First-principles data

Mg2SnSiP4 (Pc) | r2SCAN+rVV10 | mean atomic volume 22.7 Å^3/atom
NaCo12Ni8InGaB6 (F-43m) | r²SCAN | mean atomic volume 10.1 Å^3/atom
ZnIn2SnN4 (I-4) | r2SCAN+rVV10 | mean atomic volume 14.4 Å^3/atom
LiB20N20 (P2/m) | r2SCAN+D4 | mean atomic volume 8.5 Å^3/atom
UCoC (P4_2/mmc) | r²SCAN | mean atomic volume 15.2 Å^3/atom
KZnScSeS2 (Cmc21) | r²SCAN | mean atomic volume 23.4 Å^3/atom
Hf4Ta3Hg2B12 (P-3m1) | r²SCAN | mean atomic volume 11.1 Å^3/atom
PbCdS2 (R-3m) | r2SCAN+rVV10 | mean atomic volume 23.0 Å^3/atom